Computed values

Crystal  Case  Method  Remark  Hf 4f7/2 binding energy (referenced to the vacuum level of the adsorbate-free surface, calibrated to one measured line) [eV]
clean monoclinic HfO<sub>2</sub>(-111) slab  surface Hf atom (bonded to 6 O, and to F of the adsorbate; 1.1 Å below the adsorbate-free surface's top heavy atom) beside intact adsorbed hexafluoroacetylacetone (enol), θ = 0.76 nm⁻²  HSE06 ΔSCF on r2SCAN+rVV10 geometries  its lab check passed, but had no case like this; its calibration, in a metal, may not carry over; at best metastable, as a reacted form is lower; less sure for a transition metal in a compound  21.72